Computed values

formula & space group & case & theory & remark & E$_{form}$ [eV per atom] \\
\hline
LiTaO$_{2}$ & P3m1, No. 156 & ordered P3m1 structure with 25% unlike-atom pairs & MACE-MPA-0 (machine-learned potential) & - & -1.9 \\
Pt$_{5}$Co$_{2}$SiGe$_{3}$ & P3m1, No. 156 & - & LDA & doubtful: it includes the strain energy of another functional's geometry & -0.3 \\
Zr3Ta3In2 & I4mm & - & HSE06 & - & -0.1 \\
W$_{5}$CoRu$_{5}$Pt & Imm2, No. 44 & - & LDA & doubtful: it includes the strain energy of another functional's geometry & 0.0 \\
Sr$_{4}$N$_{2}$FI & R$\bar{3}$m, No. 166 & - & PBEsol & - & -1.6 \\
La4SnSe3 & I4/mmm & - & PBEsol & - & -1.7 \\
OsAsP & P2/m & - & SCAN+rVV10 & - & -0.4 \\
VMoPtNi & Pmmm, No. 47 & - & SCAN & doubtful: it includes the strain energy of another functional's geometry & -0.4 \\
rhombohedral Lu$_{6}$MoO$_{12}$ & - & - & LDA & doubtful: it includes the strain energy of another functional's geometry & -3.6 \\
PbGe$_{2}$SeTe$_{2}$ & Immm, No. 71 & - & r2SCAN & - & -0.2 \\
KScSSe & R3m, No. 160 & - & RPA@r2SCAN & - & -2.0 \\
Nb$_{4}$Mo$_{2}$Si$_{3}$Ge & Imma, No. 74 & - & HSE06 & doubtful: it includes the strain energy of another functional's geometry & -0.6 \\
MgZn$_{4}$Se$_{2}$Te$_{3}$ & R3m, No. 160 & - & MACE-MPA-0 (machine-learned potential) & - & -0.6 \\
TiGe & P213 & - & MACE-MPA-0 (machine-learned potential) & - & -0.5 \\
Ba$_{2}$Au$_{3}$ & R$\bar{3}$m, No. 166 & - & HSE06 & doubtful: it includes the strain energy of another functional's geometry & -0.7 \\
Ti$_{2}$Nb$_{3}$Co$_{5}$ & P4/mmm, No. 123 & - & r2SCAN+rVV10 & - & -0.1 \\
Hf$_{3}$GeSn$_{2}$ & P3m1, No. 156 & - & PBEsol & - & 0.4 \\
SrCaPd2Sn4Si2 & C2 & - & r2SCAN+SOC & doubtful: it includes the strain energy of another functional's geometry & -0.3 \\
Be$_{4}$FeSi & F$\bar{4}$3m, No. 216 & - & PBEsol & - & -0.3 \\
LiCdInSe3 & Cm & - & MACE-MPA-0 (machine-learned potential) & - & -0.8 \\
CrRh$_{2}$S$_{4}$ & Fd$\bar{3}$m, No. 227 & - & vdW-DF2 & - & -0.6 \\
Sn$_{2}$GePb$_{5}$ & Imm2, No. 44 & - & PBEsol & - & 0.3 \\
Ba3Sb2P & P-62m & - & HSE06 & doubtful: it includes the strain energy of another functional's geometry & -1.2 \\
RbKH$_{2}$I$_{4}$ & I422, No. 97 & ordered I422 structure with 33% unlike-atom pairs & HSE06 & - & -0.9 \\
Ge$_{9}$Sn & I$\bar{4}$, No. 82 & - & OFR2 & - & 0.0 \\
La$_{2}$In$_{2}$SeS$_{5}$ & Cm, No. 8 & - & rev-vdW-DF2 & - & -1.3 \\
In$_{2}$CF$_{2}$ & P$\bar{3}$m1, No. 164 & - & PBEsol & - & -0.8 \\
WVSSe$_{2}$Te & P3m1, No. 156 & - & rev-vdW-DF2 & - & -0.6 \\
K$_{4}$ThSe$_{4}$ & C2/m, No. 12 & - & mBEEF & doubtful: it includes the strain energy of another functional's geometry & -1.5 \\
PbBiSe$_{2}$F & P4/nmm, No. 129 & - & r2SCAN & - & -1.1 \\
C$_{16}$H$_{4}$F$_{6}$P$_{2}$S$_{2}$ & P$\bar{1}$, No. 2 & - & rVV10 & - & -0.4 \\
Sb$_{3}$Se$_{4}$ & R$\bar{3}$m, No. 166 & - & PET-OMAD-S (machine-learned potential) & doubtful: it includes the strain energy of another functional's geometry & -0.2 \\